First-principles data

BaMn6O12 in C2/m
functional: r²SCAN+U
average Ba Bader charge: 1.69 e
average Mn Bader charge: 1.96 e
average O Bader charge: -1.12 e

monoclinic Ca₈RhZn₂ in C2/m
functional: r²SCAN
plasma frequency ω_p: 2.49 eV
Fermi velocity v_F (rms): 2.75 ×10⁵ m/s
ρ_0λ product: 24.5 ×10⁻¹⁶ Ω m²
smallest principal plasma frequency: 2.33 eV
maximum Drude plasma frequency: 2.61 eV
ρλ product along the best axis: 22.0 ×10⁻¹⁶ Ω m²